First-principles data

According to SevenNet-0 (machine-learned potential), Mg4MnCd3S4Te4 (Cm) has a G_VRH of 12.73 GPa, a VRH Young's modulus of 34.74 GPa, a highest Γ-point phonon frequency of the simulation cell of 314.2 cm^-1, a ΔH_mix relative to MgCdSTe (Pmc21) and MgMnSTe (Pmc21) of -1.767 meV atom⁻¹, a Poisson's ratio (Hill) of 0.364 and a polycrystalline P-wave velocity of 3.837 km s⁻¹. According to hybrid DFT (HSE06), a neutral native Al interstitial (Al_i) in Al2CdS3Se (No. 1) (35-atom host supercell) has a maximum change in position of a host atom of 0.583 Å.